## Ba2ThC6 (space group C2/c), compare: mixture
RPBE against the same mixture results
ΔE_RPBE vs. competing-phase mixture: 50 meV/atom

## Si2(CN2)N2 (space group Aea2), compare: mixture
RPBE against the same mixture results
ΔE_RPBE vs. competing-phase mixture: 85 meV/atom

## CaBeO2 (space group P3121), compare: mixture
RPBE against the same mixture results
ΔE_RPBE vs. competing-phase mixture: 27 meV/atom

## Os4B5 (space group P63/mmc), compare: mixture
RPBE against the same mixture results
ΔE_RPBE vs. competing-phase mixture: -6 meV/atom